First-principles data

HSE06 predicts that Ga2Al4Sb3As3 (P3m1) (remark: doubtful: it includes the strain energy of another functional's geometry) has a ΔEf of -0.39 eV per atom.
HSE06 predicts that Ca₈Te₃SeH₈ (C2/m, #12) has a calculated bandgap of 2.01 eV.
LDA predicts that RhCoInAl (F-43m) has an average volume per atom of 13.6 Å³/atom.
PBEsol predicts that La₂Pt₈NiPd (P6/mmm, #191) ((101̄0)-plane biaxial strain: +1%) has a mean density of states in a window of roughly ±0.4 eV centred on EF of 0.734 states/eV per atom, an E_strained − E_unstrained of 3.555 meV atom⁻¹ and a ⟨σ∥⟩ (tension positive) of 3.070 GPa.
HSE03 predicts that MnFe₈Ni₃ (Pmmm, #47) (at 2.5 gigapascals) has a calculated bandgap of 0.00 eV.
SCAN predicts that Ba₈InN₄ (R3̄m, #166) (remark: doubtful: it includes the strain energy of another functional's geometry) has a ΔEf of -0.57 eV per atom.
PBE predicts that Nb₃Co₄B₅C₂ (Cmcm, #63) has a ΔEf of -0.32 eV per atom.
r²SCAN gives ScInN2 (Cm) a calculated bandgap of 1.34 eV.